First-principles data

Ga2GeSn5Ti4 in Cm, monoclinic; DFT (PBEsol); volume: 19 Å³ per atom
K2Mn3S4 in P2/c, monoclinic, neutral K interstitial, 36-atom cell; r2SCAN meta-GGA (remark: not the ground state); largest shift of a host atom: 1.429 Å
AsLuPd in P31m, trigonal, Ni at the Pd position, 1 in 9; r2SCAN meta-GGA; substitution energy: 0.7 eV
GdLa2O3(10-10) surface in P-3m1, trigonal, 6.1 Å film; DFT (PBEsol) (remark: doubtful: the result may have an error that comes from the set-up or the analysis); largest spin moment on one atom: 6.805 μB
Ag3LiO6Ru2 in C2/m, monoclinic; DFT (PBEsol); magnetic moment: 0.3 μB per atom
Ba3NbFe2O9 in P-3m1; r2SCAN meta-GGA; largest spin moment on one atom: 3.758 μB
Mg4O2S3SeTe2Zn4 in Pmm2, orthorhombic; DFT-LDA; density of states within about 0.4 eV of the Fermi level: 0.083 states/eV per atom
PtV8(101) surface in I4/mmm, tetragonal, 11.4 Å film; PET-OMat-S (machine-learned potential); surface energy: 2.6 J/m²
Ca3PtZn3 in P-1, triclinic, Ag at the Pt position, 1 in 4; DFT (PBEsol); substitution energy: 1.4 eV
Pt3Ni2Al in Cmmm; PET-OMat-S (machine-learned potential); volume: 14 Å³ per atom
AgRuScZr(110) surface in P4mm, tetragonal, 6.7 Å film; DFT-LDA; density of states within about 0.2 eV of the Fermi level: 0.753 states/eV per atom
Pt3Ru(110) surface in P4/mmm, tetragonal, 3.9 Å film; DFT (PBEsol); surface energy: 2.5 J/m²
Ba3SiO5 in I4/mcm, Au substituting for Si, 1 in 4; r2SCAN meta-GGA; net spin moment of the cell: 1 μB; largest spin moment on one atom: 0.248 μB
KAlSTe in I212121; HSE06 hybrid DFT; shear modulus (Hill average): 12.06 GPa; Young's modulus (Hill average): 31.39 GPa; Poisson's ratio (Hill average): 0.301; longitudinal speed of sound in a polycrystal: 3.750 km/s; transverse speed of sound in a polycrystal: 2.000 km/s; elastic Debye temperature: 211.6 K
AgHf2Pd3 in P4mm, tetragonal, neutral C interstitial, 24-atom cell, from the pure elements; DFT (PBEsol); formation energy: 1.1 eV
C2Hf4N5Ti3 in R3m, rhombohedral, P at the N position (site 2 of 5), 6.67% P; r2SCAN meta-GGA; density of states within about 0.4 eV of the Fermi level: 0.306 states/eV per atom